DFT results

- a 4-atom W cluster on monolayer MoSe2, lowest flat-lying form: r2SCAN+rVV10 shortest W-W distance within the cluster 2.32 Å, shortest distance to a surface Se atom 2.51 Å, net Bader charge on the cluster 0.88 e, net Hirshfeld spin moment on the cluster 1.3 μB, adhesion energy against the free cluster frozen in this shape (positive if bound) 3.38 eV
- amorphous Ta<sub>2</sub>O<sub>5</sub> with 4.7×10¹⁴ OH/cm², reaction O-H* + Ru(tmm)(CO)3 → O-Ru(CO)3(tmm·H)* (Ru(tmm)(CO)3 = tricarbonyl(trimethylenemethane)ruthenium) at a full inhibitor layer of acetylacetone (enol) (bound by Hacac + OH* → C5H7O2* + H2O; 3.1 per nm²), 1.27 nm² cell: r2SCAN+rVV10 (remark: one patch of a glass that a learned potential made; the slab has a lower form) Bader charge of the reacting O atom at the transition state -1.12 e, Bader charge of the reacting H atom at the transition state 0.21 e, Bader charge of the reacting Ru atom at the transition state 0.98 e, Bader charge of the reacting C atom at the transition state -0.15 e
- amorphous SiO<sub>2</sub> with 4.1×10¹⁴ OH/cm², reaction O-[C3H9Si]* + MoO2Cl2 → O-MoOCl2(O[C3H9Si])* at a full inhibitor layer of (dimethylamino)trimethylsilane (bound by SiMe3(NMe2) + H* → SiC3H9* + C2H7N; 2.8 per nm²), 1.45 nm² cell, gas at 10 Pa: transition-state theory on r2SCAN+rVV10 (remark: not checked against measurements; an unconfirmed saddle; one patch of a glass that a learned potential made; the product can fall back, so it assumes a further step that takes 1 s; the slab has a lower form; with estimated vibrations) log10 of the net rate per site in s⁻¹, ignoring competing reactions (250 °C) -11.0, log10 of the net rate per site in s⁻¹, ignoring competing reactions (400 °C) -11.4, log10 of the net rate per site in s⁻¹, ignoring competing reactions (550 °C) -11.8
- free-standing HfO<sub>2</sub> slab (parent phase: tetragonal P42/nmc, orientation: (101), cation layers: 6), indexed on a 3.6 × 3.6 × 5.2 Å cell, with 2 H2O taken up on each face per 45 Å² cell: r2SCAN+rVV10 (remark: not checked against measurements) energy relative to the bulk monoclinic (P21/c) phase and free H2O at 0 K 222.1 meV per cation, energy of the crystal that it was cut from relative to the bulk monoclinic (P21/c) phase 127.8 meV per cation
- cubic titanium monocarbide (TiC) (#225), silver diffusion via vacancies, on C's site, paired with a vacancy of C: r2SCAN magnetic moment of Ag (in the lowest state) 0.0 μB, relaxation volume (in the lowest state) 16.4 Å³, shortest Ag-Ti distance (in the lowest state) 2.42 Å, shortest Ag-C distance (in the lowest state) 3.04 Å
- the gas-phase dissociation SnCl(NMe2)2 → Sn(NMe2)2 + Cl: PBE0-D3(BJ)//ωB97X-D3(BJ) (remark: not checked against measurements) bond dissociation energy at 0 K 2.40 eV
- Al(CH<sub>3</sub>)<sub>3</sub>I_ads on molybdenum (321): rev-vdW-DF2 (remark: this method missed its lab check; some starts fell apart, so it may be short-lived) formation energy (against Al(s), CH4(g), HI(g) and H2(g)) -1.62 eV
- amorphous phase of In-Ga-Zn-O with 10:1:1 cation stoichiometry, O atom (bonded to 4 In; 2.26 Å from the defect) at an O vacancy holding two H (charge +2; as one H on metal and a hydroxyl; the missing O was bonded to 4 In; nearest metals In at 2.1 Å, In at 2.2 Å, In at 2.3 Å, In at 2.3 Å and In at 3.4 Å): HSE06 on r2SCAN geometries (remark: such values missed their lab check; a learned potential made the glass) quadrupole coupling C_Q of ¹⁷O 2.76 MHz
- lone Mo adatom on stepped Ir(111) at the B step (triangular microfacet): RPBE (remark: the same calculation in r2SCAN+rVV10 missed its lab check on metal adatoms) adsorption energy at the step's foot, from the free atom (negative if bound) -5.421 eV
- gaseous Si(SiH3)2, name: bis(silyl)silicon: ωB97X-D3(BJ) zero-point energy 1.362 eV
- 2-atom Pd cluster on bare Ta-terminated θ-TaN(0001), lowest form found, unreacted with the surface: RPBE (remark: the same calculation in r2SCAN+rVV10 missed its lab check; this method wrongly makes the bulk metal magnetic) energy per atom relative to the bulk metal -1.20 eV
- In<sub>2</sub>O<sub>3</sub> in the amorphous phase, In atom (bonded to 6 O at 2.08 to 2.28 Å), defect-free, quenched sample 2: r2SCAN (remark: such values missed their lab check, which had only other elements; a learned potential made the glass) quadrupole coupling C_Q of ¹¹⁵In 193 MHz, field-gradient asymmetry η 0.42
- bare Ru(0001), C atom (in CH3; bonded to 3 H, and to 3 Ru of the surface) of the adsorbed product of the step InMe3 → InMe2* + Me*, coverage 0.99 per nm²: RPBE ΔSCF on r2SCAN+rVV10 geometries (remark: not checked against measurements; the product may have lower forms) core-level C 1s binding-energy shift (relative to C bonded to 3 H and In in gaseous InMe3, after adding the adsorbate-free surface's work function) -0.28 eV
- aqueous cleavage of the Si-N bond of Si(SiH3)(NH2)2-NHSiH3 (a cluster model of silicon-rich nitride) by H3PO4, 3 further explicit waters, etchant at 1 mol/L, associative path: LC-ωPBE-D3(BJ)/SMD//B3LYP-D4 (remark: this method missed its lab check; no saddle was found, so a constrained structure stands in for it) Gibbs energy of the first transition state relative to the separated reactants (Si-O forms and H transfer, 25 °C) 8.4 kJ/mol, Gibbs energy of the fourth transition state relative to the separated reactants (Si-N breaks, 25 °C) -28.4 kJ/mol
- the gas-phase reaction [AlCl2(NEt2)]2 → 2 AlCl2(NEt2): a collision-limit estimate on ωB97M-V//PBE0-D3(BJ) (remark: not checked against measurements) log10 of an upper bound on the high-pressure rate constant in s⁻¹ (200 °C) -9.5, log10 of an upper bound on the high-pressure rate constant in s⁻¹ (300 °C) -4.2, log10 of an upper bound on the high-pressure rate constant in s⁻¹ (400 °C) -0.6
- gas-phase reaction SbI3 + NH3 → SbI2(NH2) + HI: r2SCAN-D4//ωB97M-V (remark: not checked against measurements; the saddle lies below the separated products; the barrier from the reactants' complex may be much higher) activation enthalpy at 298 K (one step, from separated reactants) 61.3 kJ/mol